Relaxed structures from a DFT study of these cases:
- a Ga vacancy with added 3 H near the interface of Al2O3 on GaN(0001)
- a Ga vacancy near the interface of Al2O3 on GaN(0001)

They can include metastable forms and reference structures, such as a clean host or a free molecule. Learned potentials proposed many of the starting structures, and made any amorphous part.

A periodic cell (Al52Ga74H7N75O79, charge +4, net moment 2 μB), relaxed in r2SCAN:
287
Lattice="11.4785 0 0 -0.4415 11.47 0 -0.3313 -0.3754 23.6772" pbc="T T T"
N 7.893 5.486 0.047
N 0.832 10.067 0.043
N 8.77 2.453 0.115
N 2.552 4.007 0.081
N 0.366 1.688 0.186
N 10.983 4.782 0.158
N 4.777 6.263 0.17
N 7.01 8.544 0.175
N 3.97 9.373 0.246
N 6.575 0.177 0.254
N 1.719 7.063 0.266
N 10.076 7.832 0.306
N 9.188 10.887 0.266
Ga 5.197 1.488 0.694
Ga 2.183 2.197 0.71
Ga 7.382 3.733 0.69
Ga 10.503 3.003 0.789
Ga 4.336 4.473 0.758
Ga 1.256 5.249 0.825
Ga 9.601 6.001 0.833
Ga 6.583 6.746 0.79
Ga 3.515 7.575 0.839
Ga 2.599 10.636 0.777
Ga 10.994 11.343 0.785
Ga 8.334 0.735 0.867
Ga 0.372 8.341 0.858
Ga 8.722 9.087 0.906
Ga 5.732 9.834 0.872
N 5.2 1.467 2.671
N 2.126 2.225 2.673
N 10.516 2.993 2.73
N 7.407 3.748 2.676
N 4.32 4.51 2.711
N 6.543 6.805 2.743
N 2.554 10.647 2.722
N 10.972 11.394 2.731
N 8.309 0.712 2.785
N 1.243 5.289 2.759
N 9.625 6.04 2.772
N 3.45 7.583 2.77
N 0.369 8.352 2.786
N 8.745 9.111 2.824
N 5.673 9.877 2.794
Ga 3.443 0.965 3.347
Ga 5.649 3.242 3.336
Ga 6.524 0.214 3.37
Ga 0.368 1.72 3.355
Ga 8.74 2.509 3.369
Ga 2.562 3.999 3.361
Ga 10.956 4.772 3.39
Ga 7.851 5.518 3.365
Ga 4.772 6.292 3.361
Ga 1.688 7.069 3.41
Ga 10.076 7.827 3.409
Ga 6.975 8.585 3.415
Ga 3.883 9.379 3.375
Ga 0.808 10.137 3.406
Ga 9.199 10.908 3.398
N 6.514 0.226 5.318
N 3.416 0.979 5.308
N 0.345 1.739 5.318
N 8.737 2.513 5.325
N 5.634 3.268 5.294
N 2.535 4.027 5.32
N 10.94 4.793 5.345
N 7.848 5.553 5.317
N 4.751 6.327 5.314
N 3.855 9.399 5.327
N 1.659 7.09 5.365
N 10.067 7.852 5.373
N 6.964 8.624 5.36
N 0.782 10.15 5.359
N 9.185 10.922 5.35
Ga 8.283 0.727 5.936
Ga 5.179 1.492 5.931
Ga 7.396 3.775 5.935
Ga 4.305 4.541 5.923
Ga 6.52 6.825 5.932
Ga 3.434 7.61 5.946
Ga 5.621 9.914 5.931
Ga 11.389 -0.032 5.971
Ga 2.1 2.252 5.964
Ga 10.502 3.011 5.964
Ga 1.22 5.302 5.978
Ga 9.607 6.059 5.956
Ga 0.35 8.375 5.998
Ga 8.737 9.139 5.958
Ga 2.541 10.677 5.969
N -0.094 -0.013 7.942
N 8.273 0.729 7.897
N 5.153 1.504 7.883
N 2.078 2.276 7.937
N 10.491 3.029 7.937
N 7.384 3.79 7.889
N 4.284 4.566 7.876
N 9.588 6.083 7.931
N 6.514 6.852 7.88
N 3.416 7.635 7.904
N 8.732 9.158 7.94
N 5.591 9.938 7.885
N 2.509 10.698 7.944
N 1.193 5.329 7.953
N 0.339 8.405 8.012
Ga 6.916 8.658 8.44
Ga 6.49 0.253 8.499
Ga 8.708 2.515 8.501
Ga 5.604 3.285 8.476
Ga 2.538 4.059 8.544
Ga 7.811 5.571 8.521
Ga 4.745 6.348 8.477
Ga 10.043 7.857 8.496
Ga 3.833 9.423 8.522
Ga 9.18 10.965 8.519
Ga 3.403 1.012 8.559
Ga 0.328 1.761 8.588
Ga 10.899 4.818 8.569
Ga 1.676 7.107 8.555
Ga 0.765 10.202 8.594
N 5.579 3.295 10.414
N 4.754 6.368 10.415
N 6.87 8.707 10.379
N 6.468 0.289 10.452
N 3.379 1.046 10.535
N 8.691 2.516 10.451
N 2.544 4.085 10.523
N 7.752 5.562 10.489
N 1.768 7.048 10.529
N 3.779 9.461 10.5
N 9.217 10.973 10.502
N 0.304 1.782 10.593
N 10.855 4.836 10.571
N 9.896 7.807 10.578
O 0.803 10.458 10.571
H 1.052 7.71 10.865
Ga 8.59 9.245 10.917
Ga 7.324 3.757 11.023
Ga 4.339 4.603 11.041
Ga 6.477 6.907 11.04
Ga 5.575 9.991 11.02
Ga 8.229 0.75 11.108
Ga 5.148 1.558 11.114
Ga 10.41 3.02 11.092
Ga 1.186 5.316 11.114
Ga 3.501 7.653 11.094
Ga 2.083 2.33 11.163
Ga 2.552 10.766 11.185
Ga -0.15 0.048 11.3
Ga 9.445 5.958 11.263
N 10.903 8.186 11.33
H 8.3 0.552 12.644
O 7.245 3.331 12.837
O 6.554 7.407 12.813
O 8.741 9.177 12.811
O 4.751 4.678 12.914
O 0.986 5.156 12.947
O 3.895 7.562 12.898
O 5.415 10.068 12.873
O 4.919 1.683 12.96
O 1.766 2.584 13.008
O 10.281 2.97 13.037
O 8.959 6.171 13.068
O 2.543 10.929 13.145
H 8.343 9.986 13.16
O -0.012 0.13 13.467
Al 8.11 7.693 13.643
Al 5.564 3.187 13.728
Al 0.329 3.659 13.728
Al 8.619 2.837 13.85
Al 4.161 6.074 13.846
H 1.225 8.363 13.795
Al 5.312 8.426 13.811
Al 4.256 10.998 13.872
O 0.454 7.856 14.084
Al 1.615 -0.171 14.248
Al 0.928 6.156 14.445
Al 2.674 2.613 14.519
O 8.588 1.221 14.694
Al 10.198 0.406 14.84
O 10.956 5.106 14.808
Al 9.206 5.681 14.832
O 2.674 6.014 14.762
O 6.991 8.591 14.866
O 4.288 9.495 14.943
O 4.126 3.467 15.04
O 5.142 6.88 15.04
O 9.468 7.542 15.03
O 8.882 3.953 15.134
Al 10.738 8.857 15.125
O 5.228 0.578 15.187
O 6.63 2.869 15.196
O 9.455 10.171 15.246
O 1.221 3.337 15.322
O 2.237 1.076 15.366
O 0.771 10.023 15.402
Al 6.934 1.1 15.574
O 7.53 5.85 15.736
Al 7.956 9.571 15.994
Al 6.531 7.263 16.135
O 10.835 1.325 16.231
Al 7.454 4.086 16.298
O 0.901 6.199 16.436
O 7.022 10.951 16.406
Al 2.613 6.421 16.481
Al 1.016 1.974 16.622
Al -0.217 4.901 16.584
Al 4.143 9.154 16.634
Al 4.637 0.86 16.833
Al 4.385 3.881 16.768
O 2.635 8.183 16.765
O -0.479 8.524 16.896
Al 1.159 9.197 16.95
O 8.01 8.238 17.145
O 9.771 5.757 17.194
O 6.269 1.435 17.301
O 5.364 8.026 17.335
O 3.795 2.32 17.402
O 5.973 4.398 17.399
Al 9.603 7.519 17.358
O -0.015 3.408 17.499
O 3.312 5.152 17.455
O 3.972 10.707 17.515
Al 9.916 2.219 17.649
O 8.636 3.487 17.636
Al 7.289 0.251 18.006
O 8.866 0.885 18.232
O 1.506 1.315 18.209
O 1.573 9.786 18.554
Al 9.096 4.846 18.693
O 9.936 7.555 19.119
Al 5.132 7.655 19.066
Al 3.366 2.32 19.173
Al 5.923 4.612 19.237
O 5.962 10.819 19.23
Al 1.556 -0.085 19.296
O 2.133 3.665 19.343
O 10.579 2.111 19.382
Al 0.32 3.398 19.435
Al 2.96 5.296 19.38
O 4.69 5.995 19.414
O 1.675 6.638 19.366
O 3.809 8.79 19.41
O 8.642 10.129 19.426
Al 4.159 10.619 19.43
O -0.605 10.901 19.426
O 10.747 4.936 19.453
Al 9.887 0.451 19.63
O 3.465 0.557 19.623
O 7.619 5.064 19.648
O 4.845 3.267 19.711
Al 2.039 8.404 19.737
Al 10.186 9.26 19.759
Al -0.138 6.649 19.895
O 6.562 8.063 19.925
Al 7.081 9.683 19.925
O 0.277 8.515 20.357
O 1.695 -0.333 21.177
O 9.278 0.624 21.342
O 6.776 2.098 21.308
O 0.539 3.564 21.322
O 3.06 5.136 21.287
O 4.081 10.612 21.355
O 3.398 2.281 21.48
O 5.848 4.78 21.503
O 2.254 8.572 21.539
Al 5.293 2.944 21.595
O 9.009 3.832 21.577
O 10.799 6.271 21.584
O 9.833 9.191 21.61
Al 3.25 0.446 21.716
Al 7.641 5.089 21.7
O 8.039 6.865 21.708
O 7.141 9.771 21.682
O 4.91 7.619 21.753
Al 8.372 2.124 21.917
Al 2.245 3.643 21.888
Al 6.678 8.034 21.927
Al 0.753 9.539 21.863
Al 10.637 4.483 21.977
Al 4.505 5.889 21.993
Al 3.828 9.007 22.097
Al 8.684 10.49 22.14
Al 9.626 7.469 22.177
H 0.014 1.304 22.842
H 6.274 -0.242 22.91
H 1.392 6.711 22.923
N 5.283 2.867 23.631
N 3.134 0.517 23.658

A periodic cell (Al52Ga74H7N75O79, charge +3, net moment 3 μB), relaxed in r2SCAN:
287
Lattice="11.4785 0 0 -0.4415 11.47 0 -0.3313 -0.3754 23.6772" pbc="T T T"
N 7.867 5.508 0.043
N 0.797 10.101 0.043
N 8.743 2.47 0.111
N 2.532 4.014 0.081
N 10.956 4.797 0.128
N 6.543 0.185 0.225
N 0.339 1.699 0.186
N 4.755 6.273 0.167
N 1.689 7.073 0.247
N 6.968 8.563 0.151
N 3.911 9.376 0.191
N 10.05 7.845 0.292
N 9.158 10.898 0.292
Ga 5.163 1.496 0.665
Ga 2.16 2.204 0.693
Ga 7.357 3.749 0.668
Ga 4.315 4.48 0.745
Ga 2.549 10.639 0.737
Ga 8.301 0.745 0.842
Ga 10.477 3.02 0.76
Ga 1.229 5.256 0.791
Ga 9.58 6.019 0.797
Ga 6.557 6.762 0.766
Ga 3.485 7.583 0.808
Ga 0.347 8.369 0.826
Ga 5.675 9.842 0.815
Ga 10.969 11.352 0.793
Ga 8.687 9.094 0.881
N 5.188 1.458 2.657
N 2.115 2.216 2.665
N 10.504 2.986 2.714
N 7.396 3.744 2.67
N 4.311 4.503 2.707
N 1.232 5.278 2.735
N 9.614 6.03 2.749
N 6.532 6.801 2.727
N 3.441 7.575 2.748
N 2.543 10.636 2.703
N 10.957 11.39 2.738
N 8.288 0.709 2.772
N 0.358 8.344 2.765
N 8.725 9.104 2.807
N 5.653 9.871 2.754
Ga 3.438 0.95 3.329
Ga 0.358 1.713 3.348
Ga 5.646 3.227 3.328
Ga 2.554 3.987 3.347
Ga 4.768 6.283 3.349
Ga 6.511 0.199 3.358
Ga 8.731 2.499 3.359
Ga 10.948 4.761 3.37
Ga 7.845 5.51 3.351
Ga 1.679 7.055 3.383
Ga 10.063 7.815 3.378
Ga 6.958 8.58 3.396
Ga 3.876 9.369 3.355
Ga 0.801 10.125 3.391
Ga 9.182 10.9 3.384
N 6.513 0.2 5.308
N 3.426 0.956 5.287
N 0.347 1.718 5.307
N 8.735 2.49 5.315
N 5.641 3.242 5.289
N 2.542 4.001 5.304
N 10.941 4.766 5.322
N 7.845 5.531 5.303
N 4.759 6.304 5.302
N 1.665 7.057 5.334
N 10.06 7.823 5.332
N 6.958 8.602 5.339
N 3.868 9.374 5.305
N 0.785 10.123 5.34
N 9.18 10.902 5.334
Ga 8.278 0.706 5.942
Ga 5.181 1.468 5.941
Ga 7.4 3.757 5.947
Ga 4.31 4.519 5.92
Ga 9.605 6.035 5.943
Ga 6.526 6.808 5.941
Ga 3.436 7.588 5.93
Ga 8.735 9.111 5.943
Ga 5.627 9.891 5.946
Ga 2.552 10.652 5.949
Ga 11.387 -0.058 5.961
Ga 2.108 2.223 5.955
Ga 10.501 2.987 5.959
Ga 1.221 5.271 5.966
Ga 0.343 8.336 5.958
N -0.078 -0.062 7.922
N 8.279 0.695 7.897
N 5.17 1.473 7.89
N 2.105 2.227 7.914
N 10.504 2.985 7.921
N 7.409 3.759 7.899
N 4.307 4.534 7.866
N 1.207 5.271 7.937
N 9.6 6.032 7.896
N 6.537 6.824 7.888
N 3.431 7.6 7.878
N 0.342 8.331 7.934
N 8.748 9.111 7.898
N 5.62 9.905 7.897
N 2.545 10.656 7.898
Ga 6.502 0.224 8.543
Ga 8.731 2.472 8.527
Ga 5.629 3.255 8.497
Ga 2.567 4.003 8.537
Ga 4.761 6.32 8.479
Ga 1.682 7.065 8.513
Ga 10.055 7.803 8.509
Ga 6.955 8.629 8.479
Ga 3.857 9.382 8.532
Ga 0.803 10.115 8.523
Ga 9.181 10.905 8.507
Ga 3.421 0.957 8.574
Ga 0.353 1.723 8.567
Ga 10.901 4.772 8.567
Ga 7.841 5.542 8.553
N 5.625 3.276 10.425
N 4.775 6.343 10.406
N 6.944 8.679 10.421
N 6.479 0.27 10.501
N 3.394 0.957 10.538
N 8.735 2.46 10.474
N 2.592 4.005 10.505
N 7.813 5.544 10.528
N 1.854 6.913 10.457
N 9.818 7.697 10.451
N 3.84 9.403 10.486
N 0.841 10.142 10.487
N 9.209 10.903 10.47
N 0.351 1.71 10.556
N 10.863 4.767 10.557
H 0.603 9.219 10.857
Ga 1.193 5.218 11.044
Ga 8.711 9.149 10.979
Ga -0.066 -0.101 11.075
Ga 10.464 2.952 11.131
Ga 7.382 3.723 11.051
Ga 4.372 4.578 11.069
Ga 6.505 6.876 11.066
Ga 3.515 7.629 11.126
Ga 5.615 9.949 11.056
Ga 8.265 0.69 11.151
Ga 5.14 1.55 11.17
Ga 2.123 2.246 11.208
Ga 2.567 10.659 11.229
Ga 9.536 5.985 11.327
H 8.372 0.497 12.685
O 6.574 7.376 12.835
O 7.326 3.346 12.87
O 4.789 4.775 12.905
O 1.085 5.03 12.861
O 3.874 7.488 12.916
O 8.942 9.032 12.918
O 5.367 9.974 12.881
O 4.794 1.933 12.953
O -0.201 11.088 12.965
O 1.827 2.457 13.051
O 10.391 2.975 13.072
O 2.574 10.83 13.124
O 9.064 6.171 13.17
H 8.627 9.874 13.289
H -0.209 0.377 13.369
O 0.198 7.834 13.524
Al 5.609 3.308 13.745
Al 8.074 7.589 13.743
Al 0.488 3.592 13.819
Al 5.279 8.355 13.825
Al 8.727 2.883 13.893
Al 4.033 6.029 13.941
Al 4.21 10.869 13.937
Al 0.863 6.346 14.021
Al 1.235 11.223 14.397
Al 2.846 2.445 14.535
Al 10.718 8.927 14.498
O 8.648 1.301 14.749
O 2.461 6.128 14.807
O -0.29 5.17 14.867
O 6.973 8.614 14.878
O 5.519 0.463 15.03
O 4.126 3.629 14.998
Al 9.365 5.705 14.965
O 4.262 9.41 14.982
O 0.332 0.785 15.149
O 5.096 6.847 15.063
O 3.004 0.786 15.25
O 6.648 2.969 15.228
O 8.967 3.994 15.19
O 9.588 7.62 15.19
O 9.438 10.194 15.175
O 0.718 9.739 15.327
O 1.353 3.126 15.373
Al 10.071 0.469 15.489
Al 7.012 1.176 15.602
O 7.538 5.95 15.607
Al 7.956 9.599 16.009
Al 6.48 7.288 16.162
Al 7.458 4.216 16.292
Al 4.499 0.846 16.53
Al 2.423 6.489 16.539
O 7.333 11.11 16.576
Al 0.614 1.974 16.656
Al 4.346 3.98 16.737
Al -0.15 5.05 16.673
Al 4.069 9.158 16.677
O 2.58 8.223 16.848
O 10.321 1.412 16.915
O 0.736 6.503 16.896
O 9.721 5.799 16.973
Al 1.003 9.119 16.97
O 7.938 8.24 17.14
O 6.16 1.423 17.215
Al 9.589 7.571 17.15
O 3.83 2.38 17.288
O 5.931 4.558 17.36
O 3.229 5.214 17.443
O 5.312 8.044 17.361
O 10.755 8.902 17.435
O -0.017 3.535 17.53
O 3.964 10.754 17.465
O 8.493 3.809 17.781
Al 7.167 0.374 18.105
O 1.511 1.369 18.095
Al 9.558 2.465 18.076
O 1.563 9.861 18.518
Al 9.058 5.325 18.727
O 8.488 1.206 18.809
Al 3.334 2.335 18.989
O 9.693 7.201 19.014
Al 5.072 7.681 19.087
Al 10.287 9.336 19.143
Al 1.543 -0.002 19.229
Al 5.898 4.651 19.204
O 5.909 10.784 19.244
O 8.685 10.128 19.341
O -0.621 11.035 19.33
Al 0.321 3.464 19.415
O 2.142 3.667 19.363
Al 2.932 5.318 19.392
O 4.653 6.014 19.439
O 3.746 8.815 19.439
Al 4.094 10.656 19.375
O 10.571 2.201 19.539
O 10.716 4.955 19.454
O 1.677 6.641 19.465
O 3.402 0.615 19.604
Al 9.869 0.511 19.707
O 4.825 3.279 19.667
O 7.537 5.207 19.715
Al 1.949 8.44 19.685
Al -0.187 6.66 19.832
O 6.509 8.092 19.942
Al 7.121 9.685 19.869
O 0.113 8.495 20.079
O 1.588 -0.266 21.15
O 0.541 3.63 21.325
O 3.047 5.142 21.308
O 3.983 10.63 21.329
O 9.329 0.632 21.432
O 6.73 2.078 21.353
O 5.811 4.774 21.54
O 2.036 8.657 21.492
O 3.418 2.296 21.553
Al 5.247 2.946 21.556
O 8.964 3.862 21.583
O 10.786 6.32 21.564
O 7.248 9.762 21.638
Al 3.175 0.469 21.68
Al 7.606 5.137 21.655
O 8.027 6.924 21.732
O 4.834 7.65 21.746
O 10.032 9.274 21.737
Al 0.478 9.609 21.777
Al 8.348 2.137 21.895
Al 2.242 3.647 21.867
Al 10.609 4.522 21.922
Al 6.637 8.072 21.885
Al 4.484 5.903 21.976
Al 3.67 9.011 22.012
Al 9.633 7.534 22.141
Al 8.765 10.482 22.151
H -0.015 1.301 22.841
H 6.246 -0.215 22.88
H 1.355 6.726 22.903
N 3.098 0.522 23.654
N 5.265 2.876 23.651

A periodic cell (Al52Ga74H7N75O79, charge +2), relaxed in r2SCAN:
287
Lattice="11.4785 0 0 -0.4415 11.47 0 -0.3313 -0.3754 23.6772" pbc="T T T"
N 7.868 5.506 0.041
N 0.798 10.102 0.04
N 8.745 2.467 0.112
N 2.534 4.013 0.084
N 10.959 4.795 0.129
N 6.969 8.562 0.15
N 6.545 0.183 0.226
N 0.342 1.698 0.186
N 4.755 6.274 0.167
N 1.691 7.073 0.245
N 3.912 9.376 0.192
N 10.053 7.843 0.289
N 9.16 10.894 0.291
Ga 5.168 1.495 0.669
Ga 2.163 2.204 0.697
Ga 7.361 3.747 0.671
Ga 4.319 4.48 0.749
Ga 2.551 10.64 0.739
Ga 8.304 0.742 0.845
Ga 10.48 3.017 0.763
Ga 1.232 5.255 0.793
Ga 9.582 6.015 0.798
Ga 6.56 6.76 0.768
Ga 3.487 7.583 0.81
Ga 0.349 8.368 0.825
Ga 5.678 9.84 0.819
Ga 10.971 11.351 0.794
Ga 8.689 9.089 0.882
N 5.191 1.459 2.66
N 2.117 2.217 2.667
N 10.505 2.985 2.715
N 7.398 3.744 2.671
N 4.313 4.504 2.711
N 1.233 5.278 2.735
N 9.615 6.029 2.747
N 6.534 6.801 2.729
N 3.443 7.576 2.749
N 2.546 10.639 2.704
N 10.959 11.391 2.738
N 8.29 0.707 2.774
N 0.36 8.345 2.761
N 8.727 9.104 2.806
N 5.656 9.871 2.757
Ga 3.439 0.953 3.328
Ga 0.359 1.715 3.346
Ga 5.645 3.231 3.328
Ga 2.554 3.992 3.346
Ga 7.844 5.512 3.35
Ga 4.767 6.287 3.348
Ga 6.511 0.201 3.357
Ga 8.73 2.501 3.357
Ga 10.947 4.763 3.367
Ga 1.679 7.057 3.377
Ga 10.065 7.815 3.372
Ga 6.96 8.581 3.395
Ga 3.876 9.371 3.353
Ga 0.802 10.127 3.387
Ga 9.183 10.899 3.382
N 6.515 0.199 5.31
N 3.429 0.957 5.29
N 0.351 1.718 5.307
N 8.737 2.49 5.316
N 5.643 3.243 5.293
N 2.544 4.003 5.307
N 10.943 4.766 5.319
N 7.846 5.532 5.306
N 4.76 6.305 5.306
N 1.667 7.056 5.328
N 10.063 7.821 5.326
N 6.964 8.602 5.342
N 3.871 9.373 5.307
N 0.79 10.123 5.336
N 9.184 10.9 5.335
Ga 8.283 0.703 5.938
Ga 5.186 1.467 5.939
Ga 7.404 3.755 5.944
Ga 4.312 4.518 5.92
Ga 9.611 6.034 5.942
Ga 6.528 6.808 5.939
Ga 3.433 7.588 5.931
Ga 8.746 9.105 5.944
Ga 5.633 9.888 5.943
Ga 2.556 10.651 5.945
Ga 11.393 -0.059 5.956
Ga 2.111 2.224 5.952
Ga 10.504 2.986 5.954
Ga 1.221 5.274 5.966
Ga 0.345 8.334 5.956
N -0.07 -0.065 7.919
N 8.285 0.691 7.895
N 5.175 1.47 7.892
N 2.11 2.227 7.915
N 10.506 2.977 7.918
N 7.411 3.757 7.9
N 4.309 4.533 7.87
N 1.209 5.268 7.933
N 9.603 6.027 7.891
N 6.538 6.825 7.891
N 3.429 7.599 7.879
N 0.346 8.324 7.918
N 8.761 9.106 7.897
N 5.629 9.901 7.898
N 2.552 10.654 7.897
Ga 6.508 0.221 8.541
Ga 8.733 2.47 8.525
Ga 5.632 3.255 8.497
Ga 2.565 4.007 8.541
Ga 4.759 6.32 8.482
Ga 6.971 8.627 8.483
Ga 3.863 9.378 8.533
Ga 0.807 10.103 8.52
Ga 9.188 10.901 8.505
Ga 3.424 0.956 8.574
Ga 0.357 1.72 8.566
Ga 10.903 4.768 8.563
Ga 7.847 5.542 8.553
Ga 1.678 7.062 8.562
Ga 10.067 7.787 8.561
N 5.624 3.276 10.426
N 4.777 6.345 10.409
N 6.971 8.685 10.422
N 6.484 0.266 10.498
N 3.396 0.957 10.54
N 8.733 2.459 10.475
N 2.589 4.005 10.508
N 10.863 4.767 10.549
N 7.805 5.54 10.526
N 1.791 6.965 10.47
N 9.921 7.723 10.464
N 3.852 9.398 10.487
N 0.849 10.138 10.481
N 9.214 10.903 10.466
N 0.353 1.711 10.555
H 0.601 9.203 10.819
Ga 1.194 5.273 11.027
Ga 8.783 9.118 10.959
Ga -0.059 -0.106 11.064
Ga 8.275 0.683 11.145
Ga 10.464 2.963 11.123
Ga 7.385 3.728 11.052
Ga 4.365 4.582 11.067
Ga 6.51 6.889 11.058
Ga 3.453 7.619 11.113
Ga 5.628 9.943 11.054
Ga 5.144 1.546 11.166
Ga 2.119 2.252 11.21
Ga 2.566 10.654 11.226
Ga 9.553 6.049 11.283
H 8.374 0.497 12.682
O 6.568 7.384 12.83
O 7.324 3.348 12.872
O 4.777 4.765 12.909
O 1.081 5.035 12.852
O 3.868 7.484 12.903
O 8.947 9.049 12.922
O 5.369 9.977 12.88
O 4.816 1.914 12.951
O -0.195 11.113 12.959
O 1.827 2.462 13.059
O 10.389 2.971 13.069
O 2.574 10.84 13.125
O 9.058 6.19 13.158
H -0.202 0.412 13.347
H 8.608 9.894 13.259
O 0.211 7.849 13.579
Al 5.606 3.301 13.744
Al 8.075 7.609 13.723
Al 0.481 3.602 13.81
Al 5.27 8.353 13.814
Al 8.726 2.883 13.887
Al 4.024 6.032 13.934
Al 4.211 10.873 13.93
Al 0.861 6.346 14.016
Al 1.227 11.241 14.388
Al 10.71 8.934 14.519
Al 2.824 2.458 14.556
O 8.637 1.304 14.749
O 2.456 6.121 14.81
O -0.302 5.175 14.858
Al 9.351 5.713 14.946
O 6.97 8.615 14.876
O 5.506 0.462 15.038
O 4.122 3.619 15.006
O 4.253 9.409 14.975
O 0.317 0.806 15.136
O 5.091 6.848 15.054
O 6.641 2.968 15.233
O 8.962 3.997 15.184
O 9.576 7.624 15.197
O 9.435 10.197 15.19
O 2.986 0.8 15.26
O 0.71 9.775 15.34
O 1.333 3.143 15.38
Al 10.062 0.471 15.482
Al 7.001 1.177 15.605
O 7.529 5.944 15.614
Al 7.949 9.598 16.012
Al 6.475 7.287 16.152
Al 7.457 4.215 16.294
Al 4.485 0.846 16.535
Al 2.41 6.478 16.543
O 7.318 11.108 16.574
Al 0.598 1.965 16.653
Al 4.349 3.976 16.744
Al -0.169 5.03 16.663
Al 4.058 9.151 16.669
O 2.56 8.22 16.84
O 10.308 1.389 16.921
O 0.735 6.458 16.927
O 9.711 5.796 16.974
Al 1.003 9.147 16.973
Al 9.583 7.568 17.148
O 7.931 8.24 17.143
O 6.15 1.421 17.22
O 3.825 2.38 17.302
O 5.932 4.551 17.368
O 3.238 5.215 17.445
O 5.303 8.039 17.353
O 10.76 8.893 17.435
O -0.052 3.515 17.528
O 3.954 10.747 17.459
O 8.491 3.801 17.781
Al 7.163 0.374 18.106
O 1.49 1.352 18.082
Al 9.565 2.463 18.076
O 1.566 9.865 18.525
Al 9.058 5.321 18.725
O 8.485 1.205 18.811
Al 3.356 2.343 19.012
O 9.693 7.204 19.014
Al 5.07 7.678 19.082
Al 10.281 9.323 19.148
Al 1.536 0.001 19.231
Al 5.903 4.653 19.213
O 5.903 10.78 19.241
O 2.141 3.663 19.35
O 8.679 10.123 19.329
O -0.625 11.023 19.338
Al 0.32 3.459 19.416
O 10.718 4.952 19.447
Al 2.934 5.315 19.391
O 4.655 6.012 19.438
O 3.743 8.811 19.43
Al 4.086 10.652 19.371
O 10.572 2.193 19.545
O 1.683 6.638 19.472
O 3.399 0.616 19.598
Al 9.865 0.503 19.705
O 4.834 3.28 19.676
O 7.543 5.206 19.717
Al 1.949 8.437 19.686
Al -0.183 6.655 19.826
O 6.506 8.09 19.937
Al 7.117 9.683 19.866
O 0.116 8.488 20.076
O 1.587 -0.262 21.15
O 0.545 3.632 21.322
O 3.052 5.135 21.305
O 3.979 10.628 21.323
O 9.326 0.626 21.429
O 6.734 2.081 21.351
O 3.416 2.295 21.543
O 5.814 4.778 21.538
O 2.037 8.661 21.491
Al 5.254 2.948 21.575
O 8.968 3.86 21.582
O 10.785 6.316 21.558
O 7.247 9.76 21.633
Al 3.174 0.468 21.687
Al 7.61 5.136 21.665
O 8.028 6.925 21.727
O 4.832 7.651 21.742
O 10.03 9.271 21.727
Al 0.479 9.612 21.78
Al 8.351 2.134 21.9
Al 2.243 3.647 21.878
Al 10.611 4.52 21.929
Al 6.636 8.071 21.889
Al 4.484 5.903 21.981
Al 3.67 9.012 22.018
Al 9.635 7.53 22.14
Al 8.764 10.479 22.154
H -0.011 1.3 22.842
H 6.25 -0.217 22.882
H 1.357 6.725 22.902
N 3.101 0.523 23.653
N 5.267 2.876 23.651
